Simulation summary

With r²SCAN, we obtain for Rh<sub>5</sub>CuGa<sub>4</sub> intermetallic [P4/mmm] a reflectance (450 nm) of 50 %, a reflectance (550 nm) of 49 %, a reflectance (633 nm) of 52 % and a reflectance (650 nm) of 52 %. With r²SCAN, we obtain for ZrTa<sub>5</sub> intermetallic [Cmmm] a reflectance (450 nm) of 42 %, a reflectance (550 nm) of 38 %, a reflectance (633 nm) of 62 % and a reflectance (650 nm) of 67 %.